rev-vdW-DF2 predicts that surface-bound AlCl3 on aluminum-terminated Al3Ti(110) has a shortest Al–Ti bond length between adsorbate and surface of 2.73 Å, a shortest Al_ads–Al_surf distance of 2.93 Å, a shortest Cl–Al bond length between adsorbate and surface of 2.37 Å and a longest Al–Cl bond in the adsorbed species of 2.37 Å.